Calculated properties

* pristine Ir(111), ordered monolayer of the thiol C11H24OS (R-SH → RS* + ½ H2, R = 11-hydroxyundecyl), surface density 5.24 molecules per nm², 1 in each cell: rev-vdW-DF2 (remark: not checked against measurements; a thicker slab probably binds a little more strongly) reaction energy per molecule (from the uncoated surface and the gas, negative if favourable) -2.48 eV, reaction energy per area (from the uncoated surface and the gas, negative if favourable) -13.0 eV/nm²
* wurtzite GaN [P6₃mc, #186], pair made of a substitutional P impurity at the N site and interstitial N, charge 0, Cs symmetry, local vibrational mode: the highest of 4, shared by the defect's N and P: RPBE at r2SCAN's lattice harmonic wavenumber 991 cm-1
* Zr [P6₃/mmc, #194], diffusion of interstitial Fe: RPBE on r2SCAN geometries (remark: not checked against measurements) solution energy at the highest saddle (against bulk Fe) 1.33 eV
* α-cristobalite SiO₂(101) with 4.9 Si-H groups per nm², O atom (in HO2; bonded to H and O; donating an H bond to O) of reacted O3 (split into OH (with H from the slab, on Si) and HO2 (with H from the slab, on Si)), surface coverage 0.61 nm⁻²: r2SCAN ΔSCF on r2SCAN+rVV10 geometries (remark: its lab check passed, but had no case like this; other products may be lower; less sure, as electrons probably drifted into a level that the hole pulls down) core-level O 1s binding energy (from the vacuum level of the adsorbate-free surface, calibrated to one measured line) 539.35 eV, core-level O 1s binding-energy shift (relative to the substrate's own line) 1.62 eV, final-state (screening) part of the O 1s shift (relative to the substrate's own line) 0.25 eV
* tetragonal (P42/nmc) HfO2 with Si on 6.25% of the cation sites and Ti on 6.25% of the cation sites, stress-free, one quasi-random Hf28Si2Ti2O64 cell: HSE06 on r2SCAN+rVV10 geometries (remark: the same calculation in r2SCAN+rVV10 missed its lab check; the polar phase is strongly distorted; the tetragonal cell is distorted, and is tetragonal only on average) energy relative to the polar Pca21 phase -19.3 meV per formula unit
* cubic BAs [F4̄3m, #216], pair made of a substitutional Be impurity at the B site and the B vacancy, most stable geometry for each charge state: DD-r2SCAN (remark: the spin is unsure; not checked against measurements) relaxation volume (charge 0) 3.8 Å³, slope of the formation energy with tensile biaxial strain in the (001) plane (charge 0, minimum over orientations) -126 meV/%, slope of the formation energy with tensile biaxial strain in the (001) plane (charge 0, maximum over orientations) 95 meV/%, slope of the formation energy with tensile strain under uniaxial stress along [110] (charge 0, minimum over orientations) -69 meV/%, slope of the formation energy with tensile strain under uniaxial stress along [110] (charge 0, maximum over orientations) 107 meV/%
* Cu [Fm-3m], randomly placed Mg atoms on Cu sites, 5.8 per 100 lattice sites: PBEsol root-mean-square displacement of the atoms from their lattice sites 0.06 Å, largest principal strain against the perfect crystal at equal volume (in any cell, uncertain by up to 2 points) 0.5 %
* gaseous GaMe, name: methylgallium: G0W0@ωB97X-D3(BJ)//ωB97X-D3(BJ) (remark: not checked against measurements) binding energy of occupied level 2 (counted from the highest, with levels of like energy grouped) 12.9 eV, binding energy of occupied level 3 (counted from the highest, with levels of like energy grouped) 13.7 eV, binding energy of occupied level 4 (counted from the highest, with levels of like energy grouped) 21.7 eV, binding energy of occupied level 5 (counted from the highest, with levels of like energy grouped) 25.9 eV
* amorphous indium-zinc oxide (1:3 In:Zn), Zn atom (bonded to 4 O; 3.87 Å from the defect) at an O vacancy with one H 2.4 Å away (charge -1; as H on metal; the missing O was bonded to 1 In and 3 Zn; the metals nearest to the vacant site are In at 1.7 Å, Zn at 1.8 Å, Zn at 2.0 Å, Zn at 2.3 Å and In at 3.3 Å): r2SCAN (remark: such values missed their lab check; a learned potential made the glass; it may ionize in a larger cell; metals trap two of the electrons, and in HSE06 such forms are almost never as stable as charge +1) quadrupole coupling C_Q of ⁶⁷Zn 14.9 MHz, field-gradient asymmetry η 0.75
* cubic In₂O₃, pair made of a substitutional Si impurity at the In site and a substitutional Zn impurity at the In site, charge +1, spin 1/2, on the In site with 6 O at a mean 2.19 Å and the In site with 6 O at a mean 2.19 Å, about C1 symmetry, nucleus: Zn with 5 O at 2.03 to 2.21 Å, part of the defect, 4.54 Å from the atom with the most spin: PBEsol on HSE06 geometries (remark: a lower, rearranged state exists; the isotropic part lacks core polarization) isotropic ⁶⁷Zn hyperfine coupling a -0.70 MHz, axial ⁶⁷Zn hyperfine coupling b (A∥ = a + 2b) 0.14 MHz
* bare Ru(0001) surface, band of the symmetric Ru-Mo stretch of Mo bonded to two Cl and four Ru (mixed with the symmetric Mo-Cl stretch of Cl bonded to Mo and Ru; one mode per cell) at the reacting site after the step MoCl3* → MoCl2* + Cl* (earlier: MoCl5 dissociates at its bond to Cl, then the fragment gives Cl to the face), in-plane cell area of 1.0 nm²: rev-vdW-DF2 (remark: other bonds also changed, which the equation doesn't show; the product may have lower forms) mean length of the stretching bonds 2.334 Å
* vacancy of O at the head-to-tail 90° domain wall on (011) in polar orthorhombic (Pca21) HfO2, a twin that exchanges b and c, by the operation (a,c,b), charge 0, defect at (0.25, 0.75, 0.25) of the non-polar parent's cell, O site 3-fold in one domain and 4-fold in the other, one defect per 74 Å² of wall: r2SCAN on r2SCAN+rVV10 geometries (remark: not checked against measurements) size of its energy difference between the two domains 0.279 eV